ωB97M-V//ωB97X-D3(BJ) predicts that loss of C$_{2}$H$_{4}$⁺ from gaseous Ni(C$_{2}$H$_{4}$)(CO)$_{3}$⁺ to leave neutral Ni(CO)$_{3}$ (remark: not checked against measurements; the double hybrid and the other functionals disagree) has a reaction energy for dissociation at 0 K of 3.69 eV.
transition-state theory on r2SCAN+rVV10 predicts that one He atom in amorphous phase of Ga$_{2}$O$_{3}$ (at the bottleneck of one simulation cell, within a ring of 5 Ga and 5 O, centered 1.52 Å from the nearest atom of the unperturbed glass, shortest contact He···O 1.98 Å) (remark: not checked against measurements; a learned potential made the glass; uncertain by an order of magnitude or more; a real film may be far more permeable) has a log_10 of the 25 °C dilute-gas permeability through that cell, expressed in mol s⁻¹ m⁻¹ Pa⁻¹ of -44.4, a log_10 of the 200 °C dilute-gas permeability through that cell, expressed in mol s⁻¹ m⁻¹ Pa⁻¹ of -32.9 and a log_10 of the 400 °C dilute-gas permeability through that cell, expressed in mol s⁻¹ m⁻¹ Pa⁻¹ of -27.0.
DD-RSH-CAM gives substitutional Fe on the Sc site (FeSc) in Al7 N8 Sc1 (No. 8) (ordered alloy) (remark: this method missed its lab check) a lowest value of q among the stable charge states of -1 e.
ωB97M-V//PBE0-D3(BJ) predicts that gaseous VEt4 has a ground-state spin multiplicity of 2.
r2SCAN meta-GGA predicts that a defect pair of substitutional O on the N site and O in an interstitial position (O$_{N}$–O$_{i}$) in β-Si$_{3}$N$_{4}$ (charge -3, on the N site with 3 Si at 1.73 to 1.74 Å, atom: O with 2 Si at 1.73 to 1.76 Å, part of the defect) has a ground-state partial charge on oxygen from Bader analysis of -1.61 e.
scalar-relativistic PBE0 gives a pair of neutral C and P atoms in vacuum (zero of energy at infinitely separated atoms, lowest electronic state obtained) (remark: not checked against measurements) an energy relative to the separated atoms at R = 1.3 Å of -2.670 eV and an energy relative to the separated atoms at R = 1.4 Å of -4.557 eV.
DFT (PBEsol) predicts that the band of the symmetric Si-H stretch of SiH2 bonded to two Si (one mode per cell) at the reacting site before the step SiH2* → Si* + H2(g) (bridging the two atoms of one dimer (Si and Si)) on otherwise clean Si(001)-2×1 (2.4 nm² cell) (remark: not checked against measurements) has an out-of-plane IR intensity per cell of 30 km/mol.
LAK on r2SCAN geometries predicts that an In atom (bonded to 6 O; 3.59 Å from the defect) at interstitial H (charge -1; as H on metal; nearest metals Ga at 1.6 Å, Ga at 2.3 Å, In at 2.5 Å, Ga at 3.0 Å and Ga at 3.2 Å) in amorphous InGaZnO4 (cooled at 270 K/ps) (remark: such values missed their lab check, which had only other elements; a learned potential made the glass; usually not the lowest form at this charge) has an indium-115 quadrupolar coupling C_Q of -42 MHz.
PBEsol on rescaled r2SCAN geometries gives decohesion at a (111) layer of osmium atoms substituting for aluminum in Al (No. 225) (3.63 Os atoms/nm² (1 per 4 primitive surface cells), charge-neutral supercell, cleaved between atomic layers 2.30 Å apart) (remark: not checked against measurements) a change in rigid work of separation per Os atom relative to the pure crystal of 0.93 eV, a σ$_{max}$ of the rigid traction–separation curve (estimated at the r²SCAN peak position) of 16.4 GPa and a relative change in maximum cleavage stress with respect to the pristine crystal, estimated at the separation where the r²SCAN traction peaks of 35.1 %.
r2SCAN meta-GGA gives an O atom (bonded to 1 In and 2 Ga; to 2 In and 1 Ga without the defect; 2.91 Å from the defect) at interstitial H (charge -1; as a hydroxyl; nearest metals In at 2.6 Å, In at 2.6 Å, In at 2.7 Å, Ga at 2.8 Å and Ga at 2.9 Å) in amorphous indium-gallium oxide (3:1 In:Ga) (remark: such values missed their lab check; a learned potential made the glass; it may ionize in a larger cell; metals trap two of the electrons, and in HSE06 such forms are almost never as stable as charge +1) a C_Q (e²qQ/h) of ¹⁷O of 5.01 MHz and an asymmetry η$_{Q}$ of the quadrupole coupling tensor of 0.26.
r2SCAN meta-GGA predicts that Co at the Cu(111)/N-terminated wurtzite AlN(000$\bar{1}$) coincidence interface (solute coverage 1 atom per 0.72 nm², 13:9 coincidence cell, 13.9° rotation, AlN strained -2.2% and -2.2%) (remark: this method missed its lab check; an idealized interface, with no sites tried inside the AlN; the fracture surfaces are metastable; the conductor would break within itself first) has a solute-induced change in the work of separation per solute atom in the Rice-Wang model, solute on the Cu side after fracture (negative = embrittling) of 0.26 eV and a work of separation with solute minus that without, per area (solute on the Cu side of the fracture) of 0.06 J/m^2.
transition-state theory on CCSD(T)//PBE0-D3(BJ) predicts that the gas-phase reaction Si(NMe2)3(OiPr) → Si(NMe2)3(OH) + propene (remark: not checked against measurements) has a lg(k∞/s⁻¹) at T = 200 °C of -15.8, a lg(k∞/s⁻¹) at T = 300 °C of -10.6 and a lg(k∞/s⁻¹) at T = 400 °C of -7.0.